DFT results

1. cubic V₂MoFe [Fm3̄m]: HSEsol calculated band gap 0.00 eV
2. SnFCl [P4/nmm]: GW (G₀W₀@HSE06) calculated band gap 4.12 eV
3. Mg4LaZn3 [P4/mmm]: HSE06 hybrid DFT calculated band gap 0.00 eV
4. orthorhombic ordered W₀.₇₅Mo₀.₂₅ [Cmmm], fixed W₃Cr cell: PBEsol+SOC calculated band gap 0.00 eV